First-principles data

Compound  System  Method  Remark  Result
the gas-phase dissociative electron attachment e⁻ + TiCl2(NMe2) → TiCl(NMe2) + Cl⁻  -  CCSD(T)//ωB97X-D3(BJ)  not checked against measurements  thermochemical threshold energy at 0 K 1.51 eV
F_O defect in a-In-Ga-Zn-O with a cation ratio of In:Ga:Zn = 3:2:1  at an O site with original bond lengths of 1.85 and 1.88 Å (Ga–O) and 2.20 Å (In–O)  DFT-HSE06  a learned potential made the glass; not checked against measurements; one site in one model  transition level below conduction band (+1/-1) -1.13 eV
gaseous SiCl2(OiPr)  name: dichloro(isopropoxo)silicon  binary-encounter-Bethe (BEB) theory on Hartree-Fock orbitals with an ωB97M-V threshold  not checked against measurements  total electron-impact ionization cross section at 10 eV 0.208 Å²; total electron-impact ionization cross section at 12 eV 0.441 Å²; total electron-impact ionization cross section at 15 eV 1.66 Å²; total electron-impact ionization cross section at 20 eV 5.52 Å²; total electron-impact ionization cross section at 30 eV 11.3 Å²; total electron-impact ionization cross section at 50 eV 16.4 Å²
wurtzite AlN with Sc on 33.3% of the cation sites  (0001) film at -3% biaxial strain, one quasi-random Al32Sc16N48 cell  DFT-PBEsol  not checked against measurements  static permittivity perpendicular to c (at fixed strain) 9.76; static permittivity along c (at fixed strain) 11.88